{"formula": "monoclinic strontium metaniobate", "case": "Nb-on-Sr antisite defect (Nb_Sr)", "xc": "r2SCAN with HSE06 band edges", "remark": "further charges may be stable", "crossing-point barrier for nonradiative multiphonon hole capture by the center in charge state +2 [eV]": 1.59}
{"formula": "columbite-type magnesium niobate", "case": "O vacancy defect (v_O), site 8d at 0.08 0.12 0.59", "xc": "r2SCAN with HSE06 band edges", "remark": "further charges may be stable", "crossing-point barrier for nonradiative multiphonon hole capture by the center in charge state +1 [eV]": 1.91}